Simulation summary

* stack of MoSe2, MoSe2 and WSe2 (bottom to top) in AbA BaB CbC stacking, stacking listed bottom to top, anions in uppercase, layers strained to a common in-plane lattice constant: HSE06 on r2SCAN+rVV10 geometries (remark: not checked against measurements) valence band maximum relative to the vacuum above (at Γ) -5.383 eV, share of the valence band maximum on layer 1 from the bottom 14 %, share of the valence band maximum on layer 2 from the bottom 54 %, share of the valence band maximum on layer 3 from the bottom 31 %, conduction band minimum relative to the vacuum above (at 0.56 of the way from Γ to K) -3.753 eV, share of the conduction band minimum on layer 1 from the bottom 40 %